ordered Ba0.5Sr0.5Ta2O6 [P2/m]; optB88-vdW (remark: doubtful: it includes the strain energy of another functional's geometry); BaTa2O6–SrTa2O6 mixing energy (Pbam endmembers as reference) 3.370 meV per atom